Simulation summary

| formula | method | remark | dielectric constant κ (static) |
|---|---|---|---|
| As24Se76 glass (at.%) | r²SCAN | a learned potential made the glass | 9.12 |